Calculated properties

## 6H-BaFeO₃, point defect Ru(Fe) (site 2 of 2), 1-in-6 replacement
PBEsol results
remark: doubtful
density of electronic states g(E) within roughly 0.4 eV on either side of the Fermi level: 0.321 states/eV per atom
near-E_F spin polarization: -40.63 %
net spin magnetisation per cell: 14.14 μB
highest spin moment of any atom: 3.455 μB

## RbNaS (P4/nmm), Cd substituting for Na, 1 in 8
HSE06 results
calculated max. energy gap near E_F: 2.610 eV
calculated energy of the lowest unoccupied state relative to the highest occupied state: 0.000 eV

## Zr4AlC3 (P63/mmc), neutral C vacancy (site 1 of 2), 48-atom cell, from the pure elements
r²SCAN+SOC results
formation enthalpy: 2.02 eV

## Ni8Ga2Sb, (001) film, about 11 Å thick (on the ordered crystal's own axes), with Ru for the outermost Ni
HSE06 results
calculated band gap E_g: 0.00 eV

## tetragonal MgCoGe (100) surface (P4/nmm, no. 129), 5.8-Å-thick slab
MACE-MPA-0 (machine-learned potential) results
surface energy γ: 1.22 J/m2

## tetragonal EuPdGe₃ (100) surface (I4mm, no. 107), 4.4-Å-thick slab
PBEsol results
electron work function: 4.38 eV

## CaGe3 (I4/mmm), (101) surface, 12.6 Å film
r²SCAN+rVV10 results
surface energy γ: 0.79 J/m2

## orthorhombic Sc₆InGa₅ (Immm, no. 71), neutral point defect Sc(Ga) (site 1 of 3), 24-site supercell, all Δμ = 0 relative to the elemental phases
N12 results
remark: doubtful: it includes the strain energy of another functional's geometry
formation enthalpy: 0.90 eV

## Hf4TaSe10 (P-1), Nb substituting for Hf (site 1 of 2), 1 in 8
rVV10 results
density of electronic states g(E) within roughly 0.4 eV on either side of the Fermi level: 0.349 states/eV per atom

## orthorhombic NbV₂W₃Mo₆ (010) surface (Cmmm, no. 65), 14.0-Å-thick slab
PBEsol results
density of electronic states g(E) within roughly 0.2 eV on either side of the Fermi level: 0.845 states/eV per atom

## LaAg5 (F-43m), neutral La vacancy, 24-atom cell
r2SCAN results
mean outward NN displacement Δr around the defect: -0.041 Å
largest displacement of a host atom: 0.051 Å

## monoclinic Hf₂ZrTaS₈ (P2/m, no. 10), neutral point defect Va(S) (site 3 of 4), 24-site supercell, all Δμ = 0 relative to the elemental phases
GAM results
remark: doubtful: it includes the strain energy of another functional's geometry
formation enthalpy: 3.38 eV